First-principles data

According to SevenNet-0 (machine-learned potential), Pt3PdGe2Si2 [Pm] (+2% (001) biaxial strain) has a cell volume per atom of 16.4 Å³/atom.
At the DFT-LDA level, Hf3S4Se2 [P-3m1] (+1.5% (0001) biaxial strain) shows a cell volume per atom of 22.0 Å³/atom.
At the PBE+D3(BJ) level, antifluorite Mg2Ge [Fm-3m] shows a cell volume per atom of 21.1 Å³/atom.
According to PET-OMAD-S (machine-learned potential), SrPbTi2O6 [Fm-3m] (+1.5% uniaxial strain along [111]) has a cell volume per atom of 12.0 Å³/atom.